| Crystal | Space group | Theory | Remark | Magnetic moment [μ_B/atom] |
|---|---|---|---|---|
| SrIrRhO<sub>6</sub> | P312 | PBEsol+SOC | doubtful | 0.01 |
| TaCo3 | Fmmm | r²SCAN | - | 0.74 |